formula & system & theory & breaking Mo-O bond distance at the TS [Å] & TS imaginary mode frequency with a frozen slab (absolute value) [cm-1] & net charge on the adsorbate at the saddle point (Bader partitioning) [e] & change in forward activation energy on including zero-point energy [eV] \\
\hline
surface decomposition of MoOI₃* to MoI₃* + O* on the Si termination of Mo₅Si₃(110) & - & rev-vdW-DF2 & 2.31 & 135 & -1.62 & -0.02 \\
MoOF₄(ads) → MoF₄(ads) + O(ads) on Mo(110) at a C₂H₅ precoverage of 3.6 nm⁻² & supercell area of 1.12 nm² & rev-vdW-DF2 & 2.43 & 143 & -2.23 & -0.02 \\